InBN2 (space group P-4m2), at 4.5 GPa; GGA-PBEsol; average volume per atom 10 A^3/atom
SrCa2F6 (space group P-31m); GGA-PBEsol; elastic tensor component C33 49.29 GPa; elastic tensor component C44 34.56 GPa; Poisson's ratio (Voigt–Reuss–Hill average) 0.317; polycrystalline longitudinal elastic wave velocity vl 5.245 km s⁻¹; speed of sound (shear waves, polycrystal) 2.713 km s⁻¹; θD from elastic constants 353.9 K
HfRhAu2 (space group P4/mmm); HISS; lowest q = 0 optical phonon frequency ν_opt (minus sign if imaginary) 72.69 1/cm
ZrTiAu2Al2 (space group C2/m); r²SCAN (remark: doubtful: the cell and its end members may not have kept one structure); E_mix (ref. TiAuAl and ZrAuAl, both P63/mmc) -0.769 meV per atom